Computed values

formula, system, method, result
gaseous ZrCl3(hfac), name: trichloro(hexafluoroacetylacetonato)zirconium, ωB97M-V//ωB97X-D3(BJ), C 2p character of the added electron's orbital in the geometry-optimised anion 64 %; O 2p character of the added electron's orbital in the geometry-optimised anion 21 %; Zr 4d character of the added electron's orbital in the geometry-optimised anion 5 %; F 2p character of the added electron's orbital in the geometry-optimised anion 4 %; RMS radius of the excess-electron orbital in the relaxed anion 2.0 Å
gaseous SiCl3(iPr-amd), "name: trichloro(N,N'-diisopropylacetamidinato)silane", ωB97M-V//ωB97X-D3(BJ), C 2p character of the added electron's orbital in the geometry-optimised anion 48 %; N 2p character of the added electron's orbital in the geometry-optimised anion 24 %; H 1s character of the added electron's orbital in the geometry-optimised anion 6 %; Si 3p character of the added electron's orbital in the geometry-optimised anion 6 %; C 2s character of the added electron's orbital in the geometry-optimised anion 6 %; weight of the relaxed anion's excess-electron orbital outside the span of the occupied free-atom shells 6 %